r2SCAN shifted to the HSE06 gap + SOC predicts that PaBaCsO₄ [I4mm, No. 107] has a long-wavelength index of refraction of 1.89, an optical dielectric constant of 3.56, a 589 nm refractive index of 1.92, a long-wavelength birefringence of 0.077, a Δn(589 nm) of 0.080 and an Abbe number (νd) of 42.